At the r²SCAN+rVV10 level, a freestanding (0001)-oriented film of wurtzite GaN (P63mc, 3 cation layers thick) (2×2 supercell, 3 OH⁻ adsorbed on the positive surface and as many H⁺ on the negative surface per 35 Å² cell) (remark: not checked against measurements) shows a surface stress along the cell's 6.37 Å edge (positive if tensile) of 1.84 N/m, a surface stress perpendicular to the cell's 6.37 Å edge (positive if tensile) of 1.32 N/m and a magnitude of the shear surface stress along the cell's 6.37 Å edge of 0.01 N/m.